Within BEEF-vdW, CrIr2 [C2/m] is found to have a ΔH_f of -0.16 eV atom⁻¹.
Within MACE-MPA-0 (machine-learned potential), IrNi2Si6 [I4/mmm] is found to have a ΔH_f of -0.41 eV atom⁻¹.
Within MS1, sillenite TiBi12O20 (remark: doubtful: it includes the strain energy of another functional's geometry) is found to have a ΔH_f of -1.34 eV atom⁻¹.
Within WC, AlPtTcTi [F-43m] is found to have a ΔH_f of -0.85 eV atom⁻¹.
Within PBEsol, PbSe2 [Pnma] is found to have a ΔH_f of -0.24 eV atom⁻¹.
Ba3CaHf2S8 [P-3m1] was studied in r2SCAN, where its ΔH_f equals -2.08 eV atom⁻¹.
FeMgSe [P-3m1] was studied in SOGGA (remark: doubtful: it includes the strain energy of another functional's geometry), where its ΔH_f equals -0.16 eV atom⁻¹.
Within PBEsol, IrBa4S6 [R-3c] is found to have a ΔH_f of -1.63 eV atom⁻¹.
Within AM05, Al10WNb [P312] (remark: doubtful: it includes the strain energy of another functional's geometry) is found to have a ΔH_f of -0.19 eV atom⁻¹.
Within PBEsol, MgAg2SiS2Se2 [C2] is found to have a ΔH_f of -0.56 eV atom⁻¹.
ordered Sc0.8Ga0.2N [I-4m2] was studied in vdW-DF-C09 (remark: doubtful: it includes the strain energy of another functional's geometry), where its ΔH_f equals -1.75 eV atom⁻¹.
Within r2SCAN, BiIn2Ca [P4/mmm] is found to have a ΔH_f of -0.44 eV atom⁻¹.